{"formula": "wurtzite ZnO alloyed with Mg at 16.7% of the cation sites", "case": "(0001) film, 0% biaxial strain, one Zn40Mg8O48 SQS, lowest-barrier unconstrained switching path found, 48 f.u.", "xc": "HSE06 on r²SCAN+rVV10 geometries", "theoretical band gap (at the transition state) [eV]": 2.97}
{"formula": "β-Si3N4(0001) with NH2 and NH coverages of 6.0 and 6.0 nm⁻²", "case": "band of the N-H stretch of weakly hydrogen-bonded NH2 bonded to Hf and Si (the higher in wavenumber of 2 such; one mode per cell) at the reacting site after the step N-HfCl3* + NH3 → N-HfCl2(NH2)* + HCl (earlier: HfCl4 binds at N-H and loses Cl as HCl), 1.5 nm² supercell", "xc": "DFT (PBEsol)", "remark": "such values missed their lab check in r2SCAN+rVV10; the product may have lower forms", "harmonic wavenumber [cm-1]": 3396}
{"formula": "Al_Pd defect 2.3 Å below the Pd(111) surface", "xc": "r²SCAN+rVV10 on rescaled rev-vdW-DF2 geometries", "remark": "the same calculation in rev-vdW-DF2 missed its lab check on pure metals", "substitution energy (Al taken from solid Al, Pd returned to solid Pd) [eV]": -3.06, "segregation energy (from the like site 4.5 Å deep, negative if this site is favored) [eV]": -0.15}
{"formula": "gaseous InH(NMe3)", "case": "name: hydrido(trimethylamine)indium", "xc": "PBE0-D3(BJ)//ωB97X-D3(BJ)", "remark": "not checked against measurements; the ion is at best metastable", "anion vertical detachment energy (the anion is in loosely held pieces) [eV]": 0.41}
{"formula": "gaseous AlCpCl⁻", "case": "singlet, rearranged, anion of: chloro(cyclopentadienyl)aluminium", "xc": "ωB97X-D3(BJ)", "zero-point energy [eV]": 2.284}
{"formula": "gaseous Zn(vinyl)2⁻", "case": "doublet, anion of: divinylzinc", "xc": "ωB97X-D3(BJ)", "remark": "the ion is at best metastable", "Hirshfeld charge on the Zn atom [e]": 0.01, "least positive Hirshfeld charge on one vinyl ligand [e]": -0.52, "most positive Hirshfeld charge on one vinyl ligand [e]": -0.49, "Hirshfeld spin population on the Zn atom": 0.69, "lowest Hirshfeld spin population on one vinyl ligand": 0.14, "highest Hirshfeld spin population on one vinyl ligand": 0.17}
{"formula": "hydroxylated m-ZrO2(-111), bridging OH coverage 4.5 nm⁻²", "case": "reaction OH* + AcOH → OAc* + H2O (AcOH = acetic acid), 1.33 nm² surface unit cell", "xc": "ωB97M-V//r²SCAN+rVV10", "remark": "not checked against measurements; the product isn't quite the equation's", "reaction energy (from the separated reactants to the adsorbed products) [eV]": -1.68, "reaction energy (from the separated reactants to the separated products) [eV]": -1.16}
{"formula": "bare W(110)", "case": "reaction MoCp2H2 → MoH(C5H5)2* + H* (MoCp2H2 = bis(cyclopentadienyl)dihydridomolybdenum), 1.13 nm² cell", "xc": "r²SCAN+rVV10", "remark": "this method missed its lab check on barriers", "transition-state energy (relative to the separated reactants) [eV]": -5.06}
{"formula": "MoOI adsorbed on Si-terminated hexagonal MoSi2(10-11)", "xc": "rev-vdW-DF2", "shortest bond from adsorbate Mo to surface Mo [Å]": 2.40, "shortest bond from adsorbate Mo to surface Si [Å]": 2.41, "shortest bond from adsorbate I to surface Si [Å]": 2.88, "shortest bond from adsorbate O to surface Si [Å]": 1.70, "shortest bond from adsorbate O to surface Mo [Å]": 2.17, "Mo-I bond length within the adsorbate [Å]": 2.79}
{"formula": "argon–nickel neutral-atom pair in isolation", "case": "lowest state found, φ defined by V(r) = (Z_1Z_2e²/4πε_0r)φ(r)", "xc": "scalar-relativistic r²SCAN", "remark": "not checked against measurements", "screening function (1.1 Å apart)": 0.00607, "screening function (1.2 Å apart)": 0.00420, "screening function (1.3 Å apart)": 0.00285, "screening function (1.4 Å apart)": 0.00189, "screening function (1.5 Å apart)": 0.00124, "screening function (1.6 Å apart)": 0.000807}
{"formula": "InGaZnO4", "sg": "P2/m", "case": "Co on Ga's site, Ga and Zn ordered in rows, charge 0, spin 2, about Cs symmetry, nucleus: O with 1 Co at 1.87 Å, 1 Ga at 1.89 Å and 1 Zn at 2.01 Å, 1.87 Å from the atom with the most spin, mean of 2 alike", "xc": "DD-PBE0 on HSE06 geometries", "isotropic ¹⁷O hyperfine coupling a [MHz]": -16.6, "axial ¹⁷O hyperfine coupling b (A∥ = a + 2b) [MHz]": -3.33, "quadrupole coupling eQVzz/h of ¹⁷O [MHz]": 4.58, "net spin on the atom (in its Voronoi cell) [electrons]": 0.190}
{"formula": "Ge-substituted 4H-SiC (P63mc, 6.25% of C atoms replaced, dopant density 3.0×10²¹ cm⁻³)", "case": "periodic array of neutral dopants, site beside 4 Si (hexagonal), at the undoped r2SCAN lattice, site symmetry 3m", "xc": "DFT (r2SCAN)", "remark": "not checked against measurements; another form is close in energy, and other methods may prefer it", "lattice strain along c if the cell were freed [%]": 1.897, "lattice strain perpendicular to c if the cell were freed [%]": 1.737, "linear lattice strain per dopant density [Å³]": 5.92, "theoretical change in the band gap from the dopants' lattice strain alone [eV]": -0.005}
{"formula": "decomposition of chemisorbed or physisorbed RhH(PF3)2 to surface-bound Rh(PF3)2 and H on Al/Rh-terminated RhAl(110)", "xc": "harmonic transition-state theory on rev-vdW-DF2", "remark": "this method missed its lab check on barriers", "log10 of the forward rate constant in s⁻¹ (200 °C)": 12.8, "log10 of the forward rate constant in s⁻¹ (300 °C)": 12.8, "log10 of the forward rate constant in s⁻¹ (400 °C)": 12.9, "log10 of the backward rate constant in s⁻¹ (300 °C, per site at unit coverages)": 10.5}
{"formula": "α-alumina", "case": "(Cl_O + Va_Al) complex, q = +1, S = 1/2, approximately C1 symmetry", "xc": "DD-PBE0 on HSE06 geometries", "remark": "the ground state is unsure", "net spin on all the Al atoms [electrons]": 0.00, "net spin on all the Cl atoms [electrons]": 0.17, "net spin on all the O atoms [electrons]": 0.84}
{"formula": "monoclinic (P21/c) ZrO2 with Mg on 3.12% of the cation sites and compensating vacancies on 1.56% of the O sites", "case": "clamped to the polar phase's (001) plane at +2% biaxial strain, in its own lowest orientation, one quasi-random Zr31MgO63 cell", "xc": "HSE06 on r²SCAN+rVV10 geometries", "remark": "not checked against measurements", "highest filled level relative to the polar Pca21 film's (aligned at the anions) [eV]": 0.04, "lowest empty level relative to the polar Pca21 film's (aligned at the anions) [eV]": 0.01}
{"formula": "CH2CCO adsorbed on Rh(111)", "xc": "detailed balance with unit sticking on RPBE//rev-vdW-DF2", "remark": "the same calculation in rev-vdW-DF2 missed its lab check on binding energies", "log10 of the desorption rate constant in s⁻¹ (200 °C)": -3.5, "log10 of the desorption rate constant in s⁻¹ (300 °C)": 0.2, "log10 of the desorption rate constant in s⁻¹ (400 °C)": 2.8}
{"formula": "one Zn atom on a free-standing trigonal-prismatic (1H) MoSe2 monolayer lacking one Se atom in the upper face and the Se atom directly beneath it", "xc": "rev-vdW-DF2 on r²SCAN+rVV10 geometries", "remark": "not checked against measurements; assumes that the spin changes freely", "barrier to pass through the sheet from where it lands [eV]": 2.46}
{"formula": "amorphous mixed oxide of indium, gallium and zinc in the atomic proportions 2:3:1", "case": "O atom (bonded to 2 Ga and 2 Zn; 2.42 Å from the defect) at interstitial H (charge +1; as a hydroxyl; nearest metals Ga at 2.4 Å, In at 2.4 Å, Zn at 2.5 Å, Ga at 2.6 Å and Ga at 2.9 Å)", "xc": "LAK on r²SCAN geometries", "remark": "such values missed their lab check; a learned potential made the glass", "quadrupole coupling C_Q of ¹⁷O [MHz]": -2.59}
{"formula": "Ca-Hf co-doped wurtzite AlN with 16.7% Ca and 16.7% Hf on the cation sites", "case": "fully relaxed, single Al32Ca8Hf8N48 SQS", "xc": "r²SCAN+rVV10", "effective coordination number of N": 3.5, "mean bond length of N [Å]": 1.945}
{"formula": "H-terminated 4H-SiC(000-1)", "case": "reaction H* + H* → H2(g) (recombinative desorption) at two neighbouring top atoms (C-H and C-H), surface cell area 0.98 nm²", "xc": "r²SCAN+rVV10", "remark": "not checked against measurements", "reaction energy (to the separated products) [eV]": 4.14}
{"formula": "CaAl2Ge2", "sg": "P-3m1, no. 164", "case": "at the r2SCAN equilibrium geometry", "xc": "r²SCAN + spin-orbit coupling + Boltzmann transport with a constant relaxation time", "remark": "the same calculation in r2SCAN missed its lab check on Hall coefficients for a constant mean free path; its Fermi surface is small, so slight doping could change this greatly; the mean Hall coefficient's sign depends on the scattering that is assumed; so anisotropic that a polycrystal's value can lie far from the mean", "ordinary weak-field Hall coefficient at 295 K (negative if electron-like) (field along a) [×10⁻¹⁰ m³/C]": 10.3, "ordinary weak-field Hall coefficient at 295 K (negative if electron-like) (field along c) [×10⁻¹⁰ m³/C]": -36.6, "ordinary weak-field Hall coefficient at 295 K (negative if electron-like) (averaged over directions) [×10⁻¹⁰ m³/C]": -5.32}
{"formula": "interstitial oxygen in amorphous indium gallium zinc oxide (In:Ga:Zn = 4:1:1)", "case": "at a site where it rests at charge 0 as a peroxide ion, with O bonded to Zn at 2.08 Å, In at 2.16 Å, and O bonded to In at 2.18 Å, In at 2.31 Å, Zn at 2.36 Å", "xc": "hybrid DFT (HSE06)", "remark": "a learned potential made the glass; not checked against measurements, and a related check on crystals missed; a single hole may be bound too weakly; one site in one model", "effective correlation energy U [eV]": -0.85}
{"formula": "gaseous SOBr2", "case": "name: thionyl bromide", "xc": "ωB97M-V without VV10//ωB97X-D3(BJ)", "dipole moment [D]": 1.47}
{"formula": "gaseous Zr(SiMe3)Cl3", "case": "name: trichloro(trimethylsilyl)zirconium", "xc": "ωB97M-V//ωB97X-D3(BJ)", "Si 3p share of the orbital emptied by vertical ionization [%]": 35, "Zr 4d share of the orbital emptied by vertical ionization [%]": 31, "C 2p share of the orbital emptied by vertical ionization [%]": 11, "Zr 5s share of the orbital emptied by vertical ionization [%]": 8, "H 1s share of the orbital emptied by vertical ionization [%]": 7, "share of the orbital emptied by vertical ionization that lies outside the free atoms' occupied shells [%]": 5}
{"formula": "model SiOCH: methylated a-SiO2, 2.8 Si-CH3 nm⁻², 1.4 OH nm⁻²", "case": "SiH3(NSi2H6) adsorbed, 1.45 nm² surface unit cell", "xc": "rev-vdW-DF2//r²SCAN+rVV10", "remark": "not checked against measurements; one patch of a glass that a learned potential made; the slab may have a lower form", "molecular adsorption energy (negative if bound) [eV]": -0.54}
{"formula": "gas-phase reaction HfCl3(NHiPr) → HfHCl3 + HN=CMe2", "xc": "ωB97M-V//PBE0-D3(BJ)", "remark": "not checked against measurements; the saddle lies below the separated products", "activation enthalpy at 298 K (one step) [kJ/mol]": 149.3, "Gibbs energy of activation at 298 K and 1 bar (one step) [kJ/mol]": 152, "Gibbs energy of activation at 500 K and 1 bar (one step) [kJ/mol]": 152, "Gibbs energy of activation at 700 K and 1 bar (one step) [kJ/mol]": 153}
{"formula": "germanium–barium neutral-atom pair in isolation", "case": "lowest-energy state found, with respect to the isolated atoms", "xc": "scalar-relativistic MP2", "remark": "not checked against measurements", "interaction energy (0.9 Å apart) [eV]": 318.9, "interaction energy (1 Å apart) [eV]": 205.3, "interaction energy (1.1 Å apart) [eV]": 136.8, "interaction energy (1.2 Å apart) [eV]": 92.84, "interaction energy (1.3 Å apart) [eV]": 63.29, "interaction energy (1.4 Å apart) [eV]": 43.02}
{"formula": "aqueous-phase reaction between HF and SiF3(OAs(OH)2) producing SiF4 and As(OH)3", "case": "1 M undissociated species in pure water, implicit solvent only", "xc": "PBE0-D3(BJ)/SMD//B3LYP-D4", "remark": "checked against only a few measurements; the continuum hydrates HF too weakly", "Gibbs energy of reaction at 25 °C [kJ/mol]": -15.7}
{"formula": "zinc oxide", "sg": "P6_3mc, no. 186", "case": "vacant oxygen site at a basal (0001) fault of type I2, net charge 0 e", "xc": "PBEsol on r²SCAN geometries", "remark": "not checked against measurements", "segregation energy (on the site nearest the fault plane, negative if bound) [eV]": -0.013, "segregation energy (on the lowest site near the fault, negative if bound) [eV]": -0.014}
{"formula": "bare Mo(110)", "case": "reaction HfCp2Cl2 → Hf(C5H5)2Cl* + Cl* (HfCp2Cl2 = dichlorobis(cyclopentadienyl)hafnium), 1.12 nm² cell, gas at 10 Pa", "xc": "transition-state theory on rev-vdW-DF2//r²SCAN+rVV10", "remark": "this method missed its lab check on sticking probabilities; an upper limit; no saddle was found; with estimated vibrations", "log10 of the net rate per site in s⁻¹, ignoring competing reactions (150 °C)": 4.1, "log10 of the net rate per site in s⁻¹, ignoring competing reactions (250 °C)": 4.1, "log10 of the net rate per site in s⁻¹, ignoring competing reactions (350 °C)": 3.8, "log10 of the net rate per site in s⁻¹, ignoring competing reactions (450 °C)": 1.7}
{"formula": "gas-phase ion-pair formation e⁻ + AsH(iPr) → AsH⁻ + iPr⁺ + e⁻", "xc": "ωB97M-V//ωB97X-D3(BJ)", "remark": "not checked against measurements", "thermochemical threshold energy at 0 K [eV]": 8.48}
{"formula": "hydrogen-terminated silicon (100)-(2×1) with one hydrogen atom at each end of every dimer", "case": "band of the rock of CH3 bonded to Si (the highest in wavenumber of 3 such; 3 modes per cell) at the reacting site after the step Si-H* + SiMe3(NMe2) → Si-SiMe3* + HNMe2, 1.2 nm² supercell", "xc": "DFT (PBEsol)", "remark": "not checked against measurements; the product may have lower forms", "infrared intensity (per cell, field normal to the surface) [km/mol]": 76}